{"compound": "2H delafossite copper(I) aluminate", "method": "LDA", "calculated band gap [eV]": 2.0}
{"compound": "Ca3Ni6Cu2Al", "space_group": "C2/m", "system": "neutral Ca vacancy (16-fold site), 36-atom cell", "method": "r²SCAN", "density of states within about 0.4 eV of the Fermi level [states/eV per atom]": 0.646}
{"compound": "RuFeTe4", "space_group": "No. 10", "system": "V(Fe)[0], 24-site supercell, all Δμ = 0 relative to the elemental phases", "method": "optPBE-vdW", "formation energy [eV]": 1.2}
{"compound": "zinc metagermanate (ZnGeO3)", "space_group": "No. 62", "system": "Si(Zn), sublattice concentration 1/8", "method": "HSE06", "remark": "doubtful: it includes the strain energy of another functional's geometry", "substitution energy [eV]": 2.7}
{"compound": "K5H3F2 (010) surface", "space_group": "No. 12", "system": "t_film = 7.7 Å", "method": "MS1", "electron affinity [eV]": 0.6}
{"compound": "gallium(III) arsenide (GaAs)", "space_group": "No. 136", "method": "HSE06", "mean distance to the nearest neighbour [Å]": 2.446, "lattice constant a [Å]": 6.942, "lattice constant c [Å]": 4.021, "mean distance from Ga to its 4 nearest neighbours [Å]": 2.466}
{"compound": "Co2PtSi2", "system": "(100)-oriented film, ≈13-Å-thick layer, indices in the ordered crystal's lattice basis", "method": "rev-vdW-DF2", "density of states within about 0.2 eV of the Fermi level [states/eV per atom]": 0.744}
{"compound": "Rh4Zn3Sb", "space_group": "I4/mmm", "system": "(100) surface, 10.8 Å film", "method": "r²SCAN", "mean distance to the nearest neighbour [Å]": 2.574, "distance between the film's outermost nuclei [Å]": 9.002, "shortest distance between two atoms [Å]": 2.535}
{"compound": "WIrRh3Ni3", "space_group": "P-4m2", "method": "HSE06", "density of states within about 0.4 eV of the Fermi level [states/eV per atom]": 0.481, "spin polarisation near the Fermi level [%]": -39.28, "largest spin moment on one atom [μB]": 1.083}
{"compound": "L12 ZrPt3", "space_group": "Pm-3m", "method": "OFR2", "calculated band gap [eV]": 0.0}
{"compound": "Ti2NiAu", "space_group": "P4mm", "system": "(110) surface, 4.5 Å film", "method": "PBEsol", "density of states within about 0.2 eV of the Fermi level [states/eV per atom]": 0.934}
{"compound": "Ta5Mo", "space_group": "No. 12", "system": "Hf(Ta) (site 3 of 3), sublattice concentration 1/20", "method": "HSEsol", "density of states within about 0.4 eV of the Fermi level [states/eV per atom]": 0.811}
{"compound": "GeSi4C5", "space_group": "No. 5", "method": "HSE06", "calculated widest gap near the Fermi level [eV]": 1.593, "calculated gap between filled and empty levels [eV]": 1.593}
{"compound": "Nb4W2Mo3 (11-20) surface", "space_group": "No. 164", "system": "t_film = 9.0 Å", "method": "HISS", "work function [eV]": 4.7}
{"compound": "CoPdPt2Se6", "space_group": "R-3", "method": "r²SCAN", "density [g/cm³]": 8.395, "mean distance to the nearest neighbour [Å]": 2.457, "lattice constant a [Å]": 6.357, "lattice constant c [Å]": 17.45, "mean distance from Pd to its 7 nearest neighbours [Å]": 2.712, "mean distance from Pt to its 7 nearest neighbours [Å]": 2.594}
{"compound": "Y2PtAg", "space_group": "No. 123", "method": "r²SCAN", "remark": "doubtful", "density of states within about 0.2 eV of the Fermi level [states/eV per atom]": 0.617}